Calculated properties

1. Pt3TeSe5 (space group P3m1, #156): optB88-vdW computed band gap 0.0 eV
2. BaCaZnBi2 (space group Cmc21), +1.5% biaxial strain in the (001) plane, other dimensions held: HSE06 hybrid DFT computed band gap 0.4 eV
3. Mg5Zr3 (space group I4/mmm, #139): HISS computed band gap 0.0 eV
4. ScCuTe2 (space group P-421m, #113): SCAN0 computed band gap 1.7 eV
5. Ba2CaS3 (space group Immm, #71), in the Ba2SrS3 lattice: r2SCAN meta-GGA computed band gap 2.6 eV
6. Ta2V2Si4Sb3P (space group I4mm): GGA-PBEsol computed band gap 0.0 eV
7. GaAl2P3 (space group Imm2, #44), uniaxially strained by +2% along [100], zero transverse strain: B3LYP computed band gap 2.8 eV
8. AgCuAl2 (space group Cmme, #67), in the IrCuAl2 lattice: MS1 computed band gap 0.0 eV
9. CuAgCdGeS2Te2 (space group C2, #5), in the CuAgCdSiS2Te2 lattice: mBJ computed band gap 0.6 eV
10. Ca2Cu2PAs (space group P-6m2), +0.8% uniaxial strain along [1-100]: HSE06 hybrid DFT computed band gap 0.6 eV
11. SiTeI (space group C2/m, #12): HSE06+D3(BJ) computed band gap 1.8 eV
12. Ag3PoF (space group Pm-3m, #221): HSE06 hybrid DFT computed band gap 0.0 eV